We ran CCSD(T)//ωB97X-D3(BJ) on gaseous IrHF2 (name: difluorohydridoiridium) (remark: not checked against measurements) and found that its VIE is 10.50 eV, its adiabatic IE is 10.45 eV, its EA_vert is 2.10 eV, its adiabatic electron affinity (AEA) is 2.45 eV and its anion VDE is 2.76 eV. We ran ωB97M-V//ωB97X-D3(BJ) on gaseous Rh(NMe2)2 (name: bis(dimethylamido)rhodium) (remark: not checked against measurements; spin-contaminated) and found that its VIE is 6.95 eV. When gaseous In(CH2Ph)Cl2 (name: (benzyl)dichloroindium) is calculated with PBE0-D3(BJ)//ωB97X-D3(BJ) (remark: not checked against measurements), the VIE is 8.58 eV, the adiabatic IE is 8.14 eV, the EA_vert is 0.59 eV, the adiabatic electron affinity (AEA) is 1.87 eV and the anion VDE is 2.78 eV. We ran ωB97M-V//ωB97X-D3(BJ) on gaseous In(O2CH) (name: (formato)indium) (remark: not checked against measurements) and found that its VIE is 9.26 eV, its adiabatic IE is 9.09 eV, its EA_vert is 0.21 eV, its adiabatic electron affinity (AEA) is 0.28 eV and its anion VDE is 0.44 eV. When gaseous Zn(OtBu)2 (name: bis(tert-butoxo)zinc) is calculated with ωB97M-V//ωB97X-D3(BJ) (remark: not checked against measurements), the VIE is 9.34 eV, the adiabatic IE is 8.92 eV, the adiabatic electron affinity (AEA) is 0.44 eV and the anion VDE is 1.72 eV. When gaseous ZnMe(O2CH) (name: (formato)(methyl)zinc) is calculated with PBE0-D3(BJ)//ωB97X-D3(BJ) (remark: not checked against measurements), the VIE is 10.29 eV, the adiabatic IE is 9.72 eV, the adiabatic electron affinity (AEA) is 0.14 eV and the anion VDE is 1.21 eV. When gaseous RhCp(CO)(N2) (name: carbonyl(cyclopentadienyl)(dinitrogen)rhodium) is calculated with PBE0-D3(BJ)//ωB97X-D3(BJ) (remark: not checked against measurements), the VIE is 7.21 eV, the adiabatic IE is 7.02 eV, the adiabatic EA (anion relaxes to weakly associated fragments) is 0.43 eV and the E(neutral) − E(anion) at the optimised anion geometry (weakly bound fragments) is 1.80 eV. We ran CCSD(T)//ωB97X-D3(BJ) on gaseous B(O)H (name: hydridooxoboron) (remark: not checked against measurements) and found that its VIE is 13.65 eV and its adiabatic IE is 13.25 eV. We ran r²SCAN-D4//ωB97X-D3(BJ) on gaseous SrMe (name: methylstrontium) (remark: not checked against measurements) and found that its VIE is 5.12 eV, its adiabatic IE is 5.09 eV, its EA_vert is 0.73 eV, its adiabatic electron affinity (AEA) is 0.75 eV and its anion VDE is 0.75 eV. We ran CCSD(T)//ωB97X-D3(BJ) on gaseous SnF(NH2)2 (name: diamidofluorotin) (remark: not checked against measurements) and found that its VIE is 8.26 eV, its adiabatic IE is 7.55 eV, its EA_vert is 1.97 eV, its adiabatic electron affinity (AEA) is 2.64 eV and its anion VDE is 3.28 eV. When gaseous AsOF3 (name: trifluorooxoarsenic) is calculated with PBE0-D3(BJ)//ωB97X-D3(BJ) (remark: not checked against measurements), the VIE is 12.78 eV, the adiabatic IE is 12.02 eV, the EA_vert is 0.56 eV, the adiabatic electron affinity (AEA) is 2.17 eV and the anion VDE is 4.29 eV. When gaseous Ir(Me-amd)(cod) (name: (1,5-cyclooctadiene)(N,N'-dimethylacetamidinato)iridium) is calculated with r²SCAN-D4//ωB97X-D3(BJ) (remark: not checked against measurements), the VIE is 6.47 eV and the adiabatic IE is 6.23 eV. We ran ωB97M-V//ωB97X-D3(BJ) on gaseous Si(SiMe3)Cl2 (name: dichloro(trimethylsilyl)silicon) (remark: not checked against measurements) and found that its VIE is 7.53 eV, its EA_vert is 1.41 eV, its adiabatic electron affinity (AEA) is 2.24 eV and its anion VDE is 2.78 eV. When gaseous SiBr2I (name: dibromoiodosilyl radical) is calculated with CCSD(T)//ωB97X-D3(BJ) (remark: not checked against measurements), the VIE is 8.36 eV, the EA_vert is 2.23 eV, the adiabatic electron affinity (AEA) is 3.18 eV and the anion VDE is 3.77 eV. We ran B2GP-PLYP-D3(BJ)//ωB97X-D3(BJ) on gaseous GaOF (name: fluorooxogallium) (remark: not checked against measurements) and found that its VIE is 10.92 eV, its adiabatic IE is 10.69 eV, its EA_vert is 0.88 eV, its adiabatic electron affinity (AEA) is 1.61 eV and its anion VDE is 2.64 eV. When gaseous WF2(OH) (name: difluoro(hydroxo)tungsten) is calculated with B2GP-PLYP-D3(BJ)//ωB97X-D3(BJ) (remark: not checked against measurements; a ground state's spin is unsure), the VIE is 8.44 eV, the adiabatic IE is 7.62 eV and the adiabatic electron affinity (AEA) is 1.10 eV. We ran B2GP-PLYP-D3(BJ)//ωB97X-D3(BJ) on gaseous La(NH2)3 (name: triamidolanthanum) (remark: not checked against measurements) and found that its VIE is 8.11 eV, its adiabatic IE is 7.59 eV, its adiabatic electron affinity (AEA) is 0.26 eV and its anion VDE is 0.41 eV. We ran ωB97M-V//ωB97X-D3(BJ) on gaseous SnMe3(NHMe) (name: trimethyl(methylamido)tin) (remark: not checked against measurements) and found that its VIE is 8.14 eV and its adiabatic IE is 7.44 eV. We ran B2GP-PLYP-D3(BJ)//ωB97X-D3(BJ) on gaseous Hf(OMe)3(SMe) (name: (methanethiolato)trimethoxohafnium) (remark: not checked against measurements) and found that its VIE is 8.37 eV and its adiabatic IE is 7.92 eV. When gaseous SiMe2(NEt2) (name: (diethylamido)dimethylsilicon) is calculated with B2GP-PLYP-D3(BJ)//ωB97X-D3(BJ) (remark: not checked against measurements), the VIE is 6.23 eV, the adiabatic IE is 5.24 eV, the EA_vert is 0.09 eV, the adiabatic electron affinity (AEA) is 0.78 eV and the anion VDE is 1.53 eV. We ran PBE0-D3(BJ)//ωB97X-D3(BJ) on gaseous RuCl(NH2) (name: amidochlororuthenium) (remark: not checked against measurements) and found that its VIE is 8.70 eV, its adiabatic IE is 8.39 eV, its EA_vert is 1.64 eV and its adiabatic electron affinity (AEA) is 1.71 eV. When gaseous SnF2Br (name: bromodifluorotin) is calculated with PBE0-D3(BJ)//ωB97X-D3(BJ) (remark: not checked against measurements), the VIE is 10.22 eV, the adiabatic IE is 9.31 eV, the EA_vert is 3.32 eV, the adiabatic electron affinity (AEA) is 3.98 eV and the anion VDE is 4.37 eV. We ran PBE0-D3(BJ)//ωB97X-D3(BJ) on gaseous Ir(C2H4)2 (name: bis(ethylene)iridium) (remark: not checked against measurements) and found that its VIE is 7.41 eV, its adiabatic electron affinity (AEA) is 0.79 eV and its anion VDE is 1.20 eV. When gaseous SiH3(OH) (name: silanol) is calculated with CCSD(T)//ωB97X-D3(BJ) (remark: not checked against measurements), the VIE is 11.69 eV and the adiabatic IE is 10.97 eV.